Relaxed structures from a DFT study of N on O's site near the interface of amorphous Al2O3 on amorphous InGaZnO4

They can include metastable forms and reference structures, such as a clean host or a free molecule. Learned potentials proposed many of the starting structures, and made any amorphous part.

A periodic cell (Al104Ga40In40NO315Zn40, net moment 1 μB), relaxed in HSE06:
540
Lattice="11 11 0 -11 11 0 0 0 25.6374" pbc="T T T"
O -3.414 9.461 0.218
O 7.529 9.472 0.229
O 0.264 9.905 0.232
O 0.254 20.847 0.198
Ga -2.686 3.735 0.304
Ga -2.678 14.796 0.29
In 2.595 3.95 0.49
In 2.597 14.954 0.495
O -5.276 7.186 0.64
O 5.69 7.191 0.627
Zn -4.084 11.224 0.645
Zn 6.886 11.231 0.645
Zn -7.469 11.542 0.663
Zn 3.54 11.546 0.669
Ga -5.295 5.299 1.071
O -2.018 5.312 1.08
In -0.045 6.115 1.143
In -7.382 7.52 1.065
In 3.575 7.517 1.061
O 1.385 7.698 1.111
In -1.589 9.065 1.052
Ga -5.312 16.312 1.069
O -1.968 16.364 1.06
O 1.461 18.704 1.136
In -1.664 20.001 1.092
O -5.178 14.222 1.164
O 5.849 14.216 1.173
In 0.016 17.155 1.221
O 3.836 5.397 1.291
O 3.855 16.394 1.29
O -1.901 2.664 1.609
Zn 0.015 2.845 1.607
O -7.658 9.813 1.585
O 3.339 9.799 1.574
O -7.963 13.202 1.632
O 3.058 13.209 1.639
O -1.927 13.727 1.61
Zn -0.012 13.892 1.612
O 0.38 0.896 1.701
O 0.375 11.961 1.721
Zn -9.546 9.629 1.811
Zn 1.463 9.628 1.82
O 0.918 4.452 2.181
O 0.939 15.46 2.204
O -5.176 11.284 2.317
O 5.796 11.284 2.319
O -1.336 7.52 2.518
O 8.803 10.518 2.499
O -2.186 10.556 2.485
Ga -5.169 13.104 2.559
Ga 5.821 13.101 2.571
O -1.359 18.499 2.612
O -4.61 5.56 2.861
Zn -2.552 5.785 2.936
O -4.602 16.567 2.852
Zn -2.539 16.791 2.93
O -6.686 7.7 3.076
O 4.305 7.695 3.07
Ga -0.621 11.281 3.089
Ga 10.37 11.254 3.082
Ga -8.138 13.017 3.436
Ga 2.858 13.016 3.439
Zn -2.131 2.841 3.516
O 0.418 9.713 3.487
In -6.717 9.877 3.46
In 4.279 9.872 3.454
Zn -2.137 13.856 3.526
O 0.422 20.701 3.5
O 1.081 6.704 3.7
O 1.069 17.703 3.708
O -3.822 13.043 3.812
O 7.18 13.031 3.812
Ga -0.241 7.959 3.946
O -6.383 13.659 3.871
O 4.614 13.659 3.885
Ga 1.362 4.86 3.959
Zn -5.986 15.67 3.977
Zn 5.009 15.671 3.986
Ga 1.369 15.861 3.986
Ga -0.244 18.966 4.001
In -3.608 10.903 4.132
In 7.389 10.896 4.145
O -8.078 11.344 4.13
O 2.909 11.336 4.116
O -1.693 4.535 4.265
Zn 2.899 7.104 4.268
In -4.973 7.328 4.295
In 6.022 7.327 4.301
O -1.698 15.549 4.272
Zn 2.893 18.111 4.255
O 1.651 2.994 4.365
O -4.963 9.386 4.408
O 6.03 9.383 4.407
O 1.664 13.996 4.387
O -0.874 1.431 4.473
O -0.875 12.45 4.485
O 3.224 5.166 4.556
O 3.224 16.177 4.573
O -3.096 6.896 5.011
Zn -9.373 10.178 5.032
Zn 1.619 10.17 5.033
O -8.022 8.818 5.128
O 2.977 8.82 5.126
O -3.12 17.905 5.064
O -2.244 10.068 5.507
O 8.755 10.059 5.519
Ga -5.295 13.398 5.506
Ga 5.704 13.396 5.514
O -4.823 15.198 5.528
O 6.18 15.195 5.531
Zn 0.136 2.954 5.673
O -0.368 8.104 5.737
Zn 0.139 13.948 5.685
O -0.354 19.115 5.792
O 0.866 4.907 5.88
O -4.421 11.873 5.939
O 6.575 11.869 5.946
O 0.865 15.904 5.897
In -2.749 5 5.957
In -2.754 16.005 5.967
O -5.932 6.835 6.127
O 5.042 6.832 6.126
In 2.795 4.032 6.37
In 2.797 15.028 6.383
In -1.226 11.537 6.494
In 9.78 11.534 6.491
In -2.337 8.226 6.573
O -6.861 13.317 6.582
O 4.14 13.315 6.592
In -2.338 19.227 6.606
Zn 0.287 6.537 6.718
O -10.166 10.735 6.726
O 0.828 10.734 6.724
Zn 0.287 17.526 6.752
In -7.126 8.289 6.935
In 3.866 8.297 6.939
O -1.265 2.594 7.029
O -1.266 13.597 7.04
Zn -8.257 11.935 7.116
Zn 2.741 11.936 7.125
O 1.497 2.536 7.19
O 1.497 13.533 7.201
O -6.84 10.387 7.295
O 4.155 10.391 7.303
Zn -5.359 5.394 7.39
O -1.6 6.303 7.368
Zn -5.368 16.398 7.391
O -1.597 17.296 7.389
O 1.733 7.697 7.615
O 1.743 18.686 7.622
In -4.625 10.816 7.669
In 6.374 10.819 7.682
O -3.561 4.431 7.789
O -3.934 8.812 7.807
O 7.06 8.817 7.827
O -3.571 15.432 7.795
Ga 0.823 9.31 7.924
Ga 0.822 20.297 7.911
O 3.99 4.49 8.001
O 3.997 15.491 8.008
O -2.558 11.42 8.155
O 8.447 11.42 8.155
In -2.911 13.555 8.514
In 8.096 13.555 8.511
Ga -6.583 13.717 8.559
Ga 4.419 13.716 8.566
O -0.863 9.058 8.65
O -4.915 12.888 8.655
O 6.089 12.89 8.66
O -0.862 20.054 8.655
In 0.252 3.017 8.816
In 0.246 14.018 8.823
Zn -2.433 5.51 9.014
O -6.794 8.325 9.029
O 4.199 8.327 9.033
Zn -2.443 16.506 9.027
O -7.659 12.165 9.113
O 3.34 12.167 9.122
Ga -7.107 10.218 9.187
Ga 3.889 10.221 9.197
O -5.079 6.109 9.281
O 5.915 6.112 9.284
O -9.02 9.766 9.344
O 1.978 9.771 9.354
O -0.026 1.093 9.553
O -1.552 3.789 9.634
Zn 2.254 7.595 9.583
In -4.699 8.137 9.642
O -0.028 12.091 9.555
O -1.56 14.787 9.641
Zn 2.258 18.6 9.588
In 6.294 8.138 9.656
O -5.293 10.38 9.783
O 5.701 10.384 9.795
O 1.667 3.901 10.021
In -1.63 10.926 9.992
In 9.375 10.926 9.993
O 1.665 14.902 10.024
Zn -9.324 11.506 10.142
O -2.669 7.056 10.225
Ga -1.012 7.907 10.15
Zn 1.674 11.512 10.152
O -2.672 18.056 10.235
Ga -1.012 18.906 10.159
Ga 4.7 5.295 10.378
O 0.487 6.925 10.399
O -6.486 14.438 10.374
O 4.516 14.438 10.379
Ga 4.702 16.296 10.372
O 0.488 17.927 10.406
Zn -4.859 12.233 10.555
Zn 6.145 12.239 10.562
O -2.908 12.499 10.595
O 8.096 12.502 10.593
O 3.218 6.43 10.773
O 3.222 17.429 10.77
Ga 2.865 3.026 11.193
Ga 2.866 14.028 11.195
O -1.256 9.373 11.312
O -1.255 20.374 11.318
In 1.19 5.326 11.61
In 1.191 16.329 11.615
In -1.804 2.844 11.741
O -8.821 12.419 11.717
O 2.179 12.423 11.725
In -1.81 13.843 11.745
O -7.618 9.362 11.859
O 3.381 9.367 11.864
O -5.556 5.935 12.033
O 5.44 5.935 12.038
Zn -3.456 6.27 11.973
Ga -6.774 7.52 11.988
Ga 4.221 7.521 11.992
O -5.106 8.487 11.957
O 5.891 8.486 11.96
Zn -3.457 17.273 11.981
O -5.742 12.214 12.241
O 5.257 12.218 12.243
O -0.055 3.695 12.267
O -0.063 14.703 12.267
O -2.887 4.515 12.399
Zn -6.008 10.329 12.42
Zn 4.992 10.334 12.42
O -2.891 15.516 12.403
O 2.842 4.264 12.518
O 2.84 15.266 12.521
O -0.869 1.088 12.798
O -0.867 12.093 12.799
Ga 0.953 1.27 13.069
Ga -1.208 8.936 13.11
Ga 0.954 12.274 13.077
Ga -1.208 19.939 13.119
O -2.703 7.753 13.215
O -2.704 18.758 13.221
Ga -8.712 9.111 13.346
Zn 4.353 4.897 13.445
O 0.543 8.282 13.435
Ga 2.286 9.118 13.351
Zn 4.353 15.904 13.443
O 0.543 19.28 13.438
O 3.265 7.361 13.527
O 3.27 18.355 13.524
O 0.597 5.616 13.65
Ga -5.06 13.034 13.698
Ga 5.937 13.039 13.701
O 0.599 16.617 13.659
Ga -4.313 8.434 13.766
Ga 6.684 8.437 13.771
O -3.21 13.184 13.786
O 7.787 13.183 13.786
O -9.457 10.752 13.927
O 1.538 10.756 13.936
O -5.127 14.835 14.029
O 5.874 14.841 14.029
Al 0.065 3.999 14.054
Al -3.243 4.056 14.063
O -4.753 10.183 14.079
O 6.242 10.185 14.081
Al 0.056 15.003 14.052
Al -3.247 15.057 14.067
O 1.021 2.541 14.342
O 1.016 13.55 14.346
O -1.515 9.937 14.598
O 9.487 9.936 14.611
Al 0.653 6.983 14.659
Al 0.65 17.985 14.667
O -1.552 3.817 14.844
In -1.692 12.067 14.795
In 9.306 12.066 14.795
O -1.556 14.825 14.849
O -3.524 5.576 15.044
O -3.53 16.579 15.045
O -7.883 9.23 15.119
O 3.109 9.232 15.127
O -5.25 7.603 15.225
O 5.745 7.606 15.228
Al -7.349 7.506 15.336
Al 3.646 7.508 15.338
O 4.132 5.7 15.357
O -5.678 12.448 15.381
O 5.316 12.451 15.382
O 4.133 16.699 15.359
O -0.796 7.237 15.61
O -0.797 18.237 15.621
Al -9.044 10.439 15.668
Al 1.948 10.441 15.679
Al -4.811 10.929 15.678
Al 6.183 10.932 15.679
Al -5.163 5.683 15.827
O 1.978 6.774 15.756
Al -5.167 16.686 15.832
O 1.981 17.777 15.759
O 3.083 3.408 15.851
O 3.077 14.41 15.854
Al 1.415 2.53 16.091
O 0.676 4.271 16.112
Al 2.457 5.052 16.1
Al -2.357 6.491 16.061
Al -1.168 8.973 16.053
Al 1.407 13.535 16.097
O 0.672 15.274 16.132
Al 2.456 16.054 16.103
Al -2.361 17.492 16.063
Al -1.166 19.972 16.072
O -3.172 11.316 16.225
O 7.822 11.319 16.223
O -8.751 12.004 16.319
O 2.24 12.008 16.325
O -2.805 8.246 16.372
O 8.19 8.246 16.374
O 0.46 9.668 16.388
Al -6.395 13.76 16.421
Al 4.6 13.763 16.423
O 0.473 20.662 16.379
O -0.464 1.878 16.458
O -0.471 12.881 16.457
Al -1.165 3.58 16.663
Al -1.17 14.582 16.669
O -5.461 9.748 16.799
O 5.53 9.751 16.801
O -5.247 15.1 16.783
O 5.755 15.099 16.783
Al -4.484 8.213 16.933
Al 6.51 8.216 16.934
O -2.062 5.145 17.2
O -2.92 13.81 17.246
O 8.085 13.812 17.241
O -2.071 16.146 17.204
O -7.034 7.666 17.298
O 3.96 7.666 17.298
O -4.336 6.386 17.363
O -4.345 17.389 17.367
Al -3.708 4.324 17.621
Al -3.712 15.322 17.626
O -8.269 10.164 17.696
O 2.719 10.167 17.698
Al -6.806 9.313 17.845
Al 4.182 9.315 17.842
Al -3.097 12.156 17.777
Al 7.9 12.159 17.774
O 2.524 5.216 17.869
O -6.699 12.933 17.934
O 4.292 12.938 17.936
O 2.525 16.22 17.872
O 1.542 2.582 18.067
Al 0.976 9.587 18.1
Al -8.363 12.058 18.149
O 1.533 13.584 18.076
Al 0.987 20.583 18.088
Al 2.629 12.062 18.154
Al 2.73 6.881 18.337
Al 2.734 17.885 18.337
O -0.675 3.516 18.498
O -0.684 14.518 18.506
Al -0.109 1.794 18.638
Al 1.149 4.309 18.634
O 1.373 7.952 18.573
O -0.807 9.098 18.584
O -4.51 11.536 18.648
O 6.483 11.544 18.643
Al 1.143 15.317 18.628
O 1.374 18.952 18.576
O -0.813 20.094 18.556
O -4.267 8.489 18.715
O 6.726 8.493 18.715
O 9.329 11.816 18.745
Al -0.113 12.8 18.658
O -10.128 11.208 18.828
O 0.865 11.214 18.844
O -1.673 11.819 18.758
O 0.119 5.752 18.9
O 0.109 16.756 18.892
Al -3.793 6.78 19.145
Al -3.801 17.784 19.148
Al -1.54 5.05 19.211
Al -1.546 16.054 19.216
O -3.532 4.743 19.331
O -2.057 6.832 19.331
Al -0.308 7.44 19.283
O -3.539 15.745 19.335
O -2.064 17.837 19.338
Al -0.311 18.442 19.28
Al -5.879 12.509 19.473
Al 5.115 12.515 19.472
O -6.447 9.352 19.627
O 4.54 9.356 19.625
Al 9.481 10.308 19.646
Al -1.518 10.312 19.661
Al -4.619 9.967 19.788
Al 6.372 9.974 19.779
O 3.464 6.742 19.945
O -7.66 11.888 19.887
O 3.335 11.892 19.889
O 3.467 17.746 19.944
O 1.874 4.248 20.345
O -5.046 6.387 20.35
O 1.865 15.259 20.344
O 0.452 1.918 20.442
O 5.949 6.391 20.357
O -3.008 10.175 20.503
O 7.987 10.186 20.487
O 0.446 12.927 20.461
O -5.012 13.802 20.456
O 5.983 13.808 20.453
Al -6.148 7.767 20.728
Al 4.842 7.772 20.73
Al -10.026 11.203 20.711
Al 0.966 11.21 20.729
O -8.933 9.762 20.845
Al -4.851 15.624 20.787
Al 6.155 15.626 20.788
O -1.228 4.704 20.94
O 2.053 9.766 20.852
Al -7.244 10.47 20.941
Al 3.745 10.473 20.941
O -5.431 11.354 20.878
O 5.565 11.36 20.875
O -1.232 15.71 20.947
O 0.101 7.477 21.009
O 0.101 18.48 21.007
Al 2.95 5.477 21.054
O -0.567 10.388 21.095
Al 2.948 16.482 21.051
O -0.554 21.374 21.071
O -4.797 8.785 21.448
O 6.192 8.797 21.439
Al 1.302 2.999 21.471
Al 1.293 14.021 21.479
O 4.372 4.565 21.631
O 4.371 15.576 21.634
Al 0.059 5.776 21.804
Al 1.653 8.176 21.768
Al -4.4 12.664 21.816
Al 6.591 12.67 21.812
Al 0.055 16.788 21.812
Al 1.666 19.176 21.763
O -7.376 8.25 21.995
O 3.608 8.254 21.994
O 1.825 6.285 22.148
Al -3.41 9.62 22.128
Al 7.576 9.639 22.111
O 1.827 17.293 22.148
O 8.259 13.341 22.244
O -3.808 4.85 22.3
O -2.74 13.352 22.254
O -3.827 15.853 22.306
Al -2.123 4.194 22.387
Al -2.137 15.21 22.392
O -10.007 11.474 22.523
O 0.991 11.474 22.541
O -8.312 13.452 22.505
O 2.681 13.469 22.506
O 0.438 3.973 22.631
O 0.444 15.004 22.645
O 3.853 10.948 22.745
O -7.137 10.932 22.75
O 9.048 9.097 22.942
Al -0.399 10.246 22.876
Al -6.857 14.361 22.911
Al 4.14 14.373 22.913
Al -0.39 21.234 22.856
O -1.947 9.077 22.986
O -4.01 11.107 22.997
O 6.978 11.111 22.998
O -1.211 5.936 23.079
O -5.394 13.388 23.126
O 5.605 13.403 23.122
O -1.238 16.949 23.078
O 0.755 8.858 23.272
Al -8.54 11.844 23.3
Al 2.459 11.864 23.306
O 0.788 19.866 23.264
O -5.947 6.448 23.594
O 4.996 6.434 23.599
Al -6.827 7.913 23.613
Al 4.128 7.91 23.621
Al -4.406 5.751 23.71
Al -1.71 7.461 23.748
Al -5.65 10.837 23.718
Al 5.335 10.841 23.716
Al -4.448 16.763 23.703
Al -1.771 18.488 23.698
Al -2.301 12.733 23.87
Al 8.695 12.714 23.858
O -3.467 18.192 24.126
O -1.686 3.532 24.194
O -3.404 7.155 24.184
O -5.617 9.13 24.23
O 5.336 9.135 24.225
O -1.015 11.533 24.183
O 9.983 11.514 24.163
O -1.685 14.554 24.199
Al 0.104 3.896 24.322
Al 0.104 14.942 24.337
O -6.933 14.474 24.677
O 4.064 14.482 24.679
O 2.818 8.046 24.758
O 2.868 19.034 24.753
Al 1.036 8.391 25.005
O -8.87 11.498 24.953
O 2.135 11.535 24.963
Al -5.288 13.63 25.021
Al 5.717 13.652 25.015
Al 1.098 19.36 24.993
O -4.3 4.602 25.1
O -4.29 15.639 25.114
O 1.001 5.095 25.22
O -0.731 7.653 25.22
Al -4.428 8.214 25.177
Al 6.531 8.229 25.169
O -5.813 11.804 25.212
O 5.182 11.818 25.205
O -3.501 12.96 25.175
O 7.502 12.953 25.172
O 1.005 16.133 25.244
N -0.769 18.688 25.247
O 0.561 2.527 25.319
O 0.566 13.569 25.33
Al 0.414 0.698 25.468
Al 0.428 11.741 25.493
